Computed values

Q: What does SCAN+rVV10 give for Sn substituting for Si (site 2 of 2) in MgBeSi2As4 in I-4 (1 in 16) (remark: doubtful: it includes the strain energy of another functional's geometry)?
A: The substitutional energy is 0.11 eV.

Q: What does HSE give for a neutral Mo antisite on the Zr site (Mo(Zr)) (site 1 of 3) in Zr3TiMoC5 in Cm, No. 8 (relative to the pure elements, supercell of 30 atoms) (remark: doubtful: it includes the strain energy of another functional's geometry)?
A: The energy of formation is 2.31 eV.

Q: What does MS1 give for a (100)-oriented surface of Ni2CuIn in I4/mmm, No. 139 (7.7-Å-thick slab) (remark: doubtful: it includes the strain energy of another functional's geometry)?
A: The surface energy is 1.66 J/m^2.

Q: What does GGA-PBEsol give for a (100)-oriented surface of DyMn2Ge2 in I4/mmm, No. 139 (3.9-Å-thick slab)?
A: The DOS near E_F (about ±0.2 eV) is 1.822 states/eV per atom, the DOS spin polarization near E_F is -65.29 % and the largest single-site spin moment (m_max) is 4.604 μB.

Task: estimate the r2SCAN+D3(BJ) result for Ta substituting for Ca (Ta(Ca)) in CaGe2O5 in P-1, No. 2 (sublattice concentration 1/4).
Answer: net magnetic moment of the simulation cell (spin only) 1 μB and largest single-site spin moment (m_max) 0.139 μB

Task: estimate the PET-OMAD-S (machine-learned potential) result for Mg3Zn3Ga2 in Cmcm.
Answer: ΔH_f -0.10 eV atom⁻¹

Task: estimate the HSE result for a neutral missing Y atom (v(Y)) (14-fold site) in Y3ZrRh4 in P4/mmm, No. 123 (relative to the pure elements, supercell of 32 atoms) (remark: doubtful: it includes the strain energy of another functional's geometry).
Answer: energy of formation 3.19 eV

Task: estimate the mBEEF result for Ca2Ir4CuGe3 in C222.
Answer: DOS near E_F (about ±0.4 eV) 0.377 states/eV per atom